DFT results

Within DFT (PBEsol), Li₂AgSn₂ (0 0 1) [I4₁/amd, no. 141] (slab thickness = 14.9 Å) is found to have a mean nearest-neighbour distance of 2.728 Å, a distance between the top and bottom atomic planes of the slab of 13.08 Å and a shortest interatomic distance of 2.693 Å.
Within DFT (PBE), the (11-20) surface of NbMoCN [P3m1] (5.9 Å film) is found to have a mean nearest-neighbour distance of 2.068 Å, a distance between the top and bottom atomic planes of the slab of 4.174 Å and a shortest interatomic distance of 2.014 Å.